DFT results

asymmetric (-5 -3 4)/(-3 2 1) boundary between θ-CuAl2 grains misoriented by 31° with oxygen in interstitial boundary sites, site at rank 46 of 88 in descending stability according to a machine-learned interatomic potential, solute atoms per area 0.91 nm⁻²; GGA-PBEsol (remark: not checked against measurements); segregation energy (segregated site minus most favorable site in bulk CuAl2) 1.12 eV